First-principles data

revTPSS gives Cs$_{2}$AuBiI$_{6}$ (No. 123) (remark: doubtful) a DOS near E$_{F}$ (about ±0.2 eV) of 0.165 states/eV per atom.
DFT (PBEsol) predicts that YSe (No. 225) (on the lattice of YTe) has a DOS near E$_{F}$ (about ±0.2 eV) of 0.657 states/eV per atom and an average Fermi velocity of 6.702 10⁵ m/s.
r2SCAN meta-GGA predicts that a sheet of TiSe$_{2}$ (-1.2% biaxial strain in its plane) has a DOS near E$_{F}$ (about ±0.2 eV) of 0.213 states/eV per atom, an energy relative to the unstrained structure of 3.937 meV atom⁻¹ and a mean in-plane stress (σ$_{xx}$ + σ$_{yy}$)/2 (negative in compression) of -1.117 N/m.
DFT (PBEsol) predicts that MnFe$_{6}$Pt$_{2}$Co (No. 99) has a DOS near E$_{F}$ (about ±0.2 eV) of 0.958 states/eV per atom, a spin polarisation of the electronic states near the Fermi level of -12.27 % and a maximum spin magnetic moment on a single atom of 2.906 μB.